DFT results

PET-OMat-S (machine-learned potential) gives Co5O8 in F-43m, No. 216 a lowest ω_opt(Γ) (< 0 if imaginary) of 198.5 cm-1. r²SCAN+rVV10 gives N-diniobium pentoxide in C2/m, No. 12 (-1.2% biaxial strain in the (001) plane) a strain energy per atom of 4.962 meV per atom and an average of the two in-plane principal stresses (tension taken as positive) of -4.720 GPa. DFT (r2SCAN) predicts that TaIr2 in Cmmm (-4.5% uniaxial strain along [100]) has a mean atomic volume of 15.1 Å3/atom. hybrid DFT (HSE06) predicts that ordered CoPSe0.75S0.25 in R3, No. 146 (+3% biaxial strain in the (11-20) plane, other dimensions held) has a mean nearest-neighbour distance of 2.267 Å, a minimum first-shell coordination distance d_min of Se of 2.277 Å and a maximum first-shell bond length around selenium of 2.423 Å. hybrid DFT (HSE06) gives Cd2Zn4STe2Se3 in Cm a calculated bandgap energy of 1.80 eV. DFT (r2SCAN) gives ZnCu2Mn in P4/mmm, No. 123 a calculated bandgap energy of 0.00 eV. DFT (PBEsol) gives ReRh5Ni2 in I4/mmm a unit-cell edge length a of 3.785 Å, a lattice parameter c of 14.41 Å, a density of 13.15 g cm⁻³, a mean nearest-neighbour distance of 2.580 Å, a minimum first-shell coordination distance d_min of Re of 2.641 Å and a maximum first-shell bond length around rhenium of 2.677 Å. DFT (r2SCAN) predicts that Rh5Ni2 in I4/mmm (at 6 GPa) has a magnetization M of 0.33 Bohr magnetons per atom. hybrid DFT (HSE06) gives GaAlBSb3 in Cm (P1 order with 57% unlike pairs) an energy per atom referenced to the Cm atomic arrangement of 27.78 meV per atom. DFT (PBEsol) predicts that argyrodite Li6PO5Cl has a mean atomic volume of 10.7 Å3/atom. MS1 predicts that Sn4N2TeSe in P-6m2 (remark: doubtful) has an electronic density of states near the Fermi level (within about 0.2 eV) of 0.381 states/eV per atom. DFT (PBEsol) predicts that Mg2CuSrF8 in Cmmm, No. 65 has a largest single-site spin moment (m_max) of 0.737 Bohr magnetons.